Calculated properties

Q: What does r²SCAN give for the (110) surface of Fe2MnSi in Fm-3m?
A: The electron work function is 4.7 eV.